Computed values

| formula | symmetry | case | method | remark | result |
|---|---|---|---|---|---|
| AsGaSiTe | - | two-dimensional (2D) nanosheet | HSE06+D3 | - | lattice constant a 3.848 Å; mean distance to the nearest neighbour 2.454 Å; height between the outermost atoms 4.761 Å |
| C₂Cu₂N₂SSe | No. 6 | (1,1) superlattice | HSE06 hybrid DFT | - | electron effective mass 0.49 m_e |
| ordered Hf₀.₅Ti₀.₅Pd₃ | No. 123 | (1,1) superlattice | HSEsol | - | density of states within about 0.4 eV of the Fermi level 0.437 states/eV per atom |
| ordered Si₀.₅Ge₀.₅O₂ | No. 4 | (4,4) superlattice | DFT-LDA | - | calculated band gap 3.85 eV |
| BaCoMg₂ | No. 63 | - | DFT (PBEsol) | - | density 4.174 g/cm³; mean distance to the nearest neighbour 2.791 Å; lattice constant a 4.327 Å; lattice constant b 11.09 Å; lattice constant c 8.121 Å; mean distance from Co to its 6 nearest neighbours 2.728 Å |
| BaCo₂Fe₂P₄Sr | No. 21 | (2,2) superlattice | r2SCAN meta-GGA | - | formation energy -0.81 eV/atom |
| GeNa₄O₆Si | No. 8 | (2,2) superlattice | r2SCAN+rVV10 | - | electron effective mass 0.47 m_e |
| PSb₂Y₃ | No. 139 | - | r2SCAN meta-GGA | - | lattice constant a 4.282 Å; lattice constant c 18.07 Å; density 5.423 g/cm³; mean distance to the nearest neighbour 2.929 Å; mean distance from Sb to its 6 nearest neighbours 3.059 Å |
| SrAuSnPb | C2/m | 2 + 2 superlattice | N12 | - | density of states within about 0.4 eV of the Fermi level 0.419 states/eV per atom |
| AsAu₂K | No. 122 | - | PET-OMat-S (machine-learned potential) | - | volume 34.1 Å³/atom |
| Mg2LiY | P4/mmm | 1 + 1 superlattice | DFT (PBEsol) | - | bulk modulus 33 GPa |
| Ru2Co2Cu2AlGa | P4mm | 1 + 1 superlattice | HSE06 hybrid DFT | doubtful | formation energy -0.11 eV/atom |